Simulation summary

Crystal, System, Method, Remark, Shortest H···H distance between the molecule and an inhibitor [Å], "z(Hf, precursor) − z(top heavy atom, undisturbed layer) [Å]", Total Bader charge of the adsorbed molecule [e]
amorphous HfO2 with 6.7 OH per nm², "(cyclopentadienyl)tris(dimethylamido)hafnium adsorbed on a full inhibitor layer of aniline (bound by aniline + OH* → C6H6N* + H2O; 4.2 per nm²), less one molecule per cell,, 1.19 nm² cell", r2SCAN+rVV10, one patch of a glass that a learned potential made, 2.09, 1.7, 0.00